Calculated properties

At the RPBE ΔSCF on r2SCAN+rVV10 geometries level, a surface Ir atom (bonded to 9 Ir, and to Hf of the adsorbate; 0.1 Å above the adsorbate-free surface's top heavy atom) beside the adsorbed product of the step Hf(NMe2)4 → Hf(NMe2)3* + NMe2* on pristine Ir(111) (coverage 0.98 per nm²) (remark: its lab check passed, but had no case like this; the product may have lower forms) shows an Ir 4f7/2 core-level binding energy relative to EF (calibrated against one experimental peak) of 60.37 eV and an Ir 4f7/2 relative binding energy (substrate line set to zero) of -0.44 eV.